Q: What does r2SCAN+SOC give for CsLaSTe(11-20) in R3m (film 11.2 angstroms in thickness)?
A: The electron affinity is 2.10 eV.

Task: estimate the hybrid DFT (HSE06) result for a nanosheet of SnPt2O6.
Answer: electron affinity 4.66 eV

Q: What does DFT (PBEsol) give for Ga2Al3P5(11-20) in R3m (film 7.7 angstroms in thickness)?
A: The electron affinity is 4.41 eV.

Q: What does DFT (PBEsol) give for the (11-20) surface of Cu2AsCl in P3m1 (5.0 Å film)?
A: The electron affinity is 4.64 eV.

Task: estimate the hybrid DFT (HSE06) result for the (11-20) surface of YAgOSe in R-3m (9.9 Å film).
Answer: electron affinity 3.67 eV

Task: estimate the HSEsol result for InGa2P2Sb(010) in Imm2 (film 8.2 angstroms in thickness).
Answer: electron affinity 3.93 eV

Task: estimate the DFT (PBEsol) result for the (100) surface of RbSrSb in P4/nmm (8.4 Å film).
Answer: electron affinity 2.64 eV

Q: What does HISS give for the (100) facet of IrF4 (iridium tetrafluoride) in Fdd2 (film 9.4 angstroms in thickness)?
A: The electron affinity is 6.41 eV.

Q: What does DFT (PBEsol) give for the (100) surface of KIO2F2 in Pca21 (4.1 Å film)?
A: The electron affinity is 2.93 eV.

Task: estimate the DFT (PBEsol) result for CdHg2Zn2Se5(010) in Imm2 (film 8.3 angstroms in thickness).
Answer: electron affinity 4.51 eV

Q: What does DFT-LDA give for Rb5Cl4I(100) in C2/m (film 20.5 angstroms in thickness)?
A: The electron affinity is 1.39 eV.

Q: What does HISS give for a sheet of SnTeS4 in Pmn21 (4 layers)?
A: The electron affinity is 4.99 eV.

Task: estimate the SG4 result for CdIn4Sb4S(11-20) in R3m (film 4.5 angstroms in thickness).
Answer: electron affinity 3.55 eV

Q: What does hybrid DFT (HSE06) give for the (11-20) surface of Mg2Cd3Se3Te2 in R3m (4.4 Å film)?
A: The electron affinity is 3.22 eV.

Q: What does MS-B86bl give for neutral antisite carbon on the nitrogen sublattice in a sheet of NiCuC4N4 (periodic cell with 20 atoms)?
A: The electron affinity is 5.63 eV.

Q: What does hybrid DFT (HSE06) give for Tl3OAt(10-10) in P63/mmc (film 12.4 angstroms in thickness)?
A: The electron affinity is 3.18 eV.

Q: What does DFT (r2SCAN) give for Cs3NaTe4(010) in Immm (film 6.5 angstroms in thickness)?
A: The electron affinity is 1.66 eV.

Q: What does r2SCAN+D3(BJ)-ATM give for the (100) surface of InGa3Al2As6 in C2 (12.1 Å film)?
A: The electron affinity is 4.06 eV.

Task: estimate the hybrid DFT (HSE06) result for RbTlI2(11-20) in R3m (film 7.4 angstroms in thickness).
Answer: electron affinity 2.06 eV

Q: What does DFT (r2SCAN) give for the (001) surface of alpha-CsReO4 in I41/amd (11.0 Å film)?
A: The electron affinity is 3.20 eV.

Task: estimate the TASK result for chalcopyrite CuBSe2(110) (film 3.7 angstroms in thickness).
Answer: electron affinity 3.20 eV

Task: estimate the r2SCAN+D3(BJ) result for a nanosheet of ZrSn3Se8 in P2/m (2 ML).
Answer: electron affinity 5.79 eV

Task: estimate the HISS result for the neutral actinium vacancy in a sheet of AcFBrI (periodic cell with 36 atoms) (remark: doubtful).
Answer: electron affinity 5.58 eV

Task: estimate the HSE06+D3 result for a nanosheet of GaS2 in P-1 (1-layer).
Answer: electron affinity 3.37 eV